Simulation summary

MACE-MPA-0+D3(BJ) (machine-learned potential) run on CaAgP in P-62m finished: formation energy = -0.81 eV per atom
SevenNet-l3i5 (machine-learned potential) run on HfZrAu10Ag4 in Cmmm finished: formation energy = -0.26 eV per atom
HSE06 run on rubidium gallium fluoride RbGaF3 in P-1 (remark: doubtful: it includes the strain energy of another functional's geometry) finished: formation energy = -2.69 eV per atom
PET-OMat-S (machine-learned potential) run on ordered LaCuAs0.25P0.75 in Imm2 finished: formation energy = -1.00 eV per atom
MACE-MPA-0 (machine-learned potential) run on ordered Ba0.5Sr0.5Al2O4 in Imm2 finished: formation energy = -3.22 eV per atom
r²SCAN run on GeNSc2 in P63/mmc finished: formation energy = -1.46 eV per atom
MACE-MPA-0 (machine-learned potential) run on TiMoCoAl intermetallic in F-43m finished: formation energy = -0.07 eV per atom
optB86b-vdW run on InSSeZr in R3m (remark: doubtful: it includes the strain energy of another functional's geometry) finished: formation energy = -1.15 eV per atom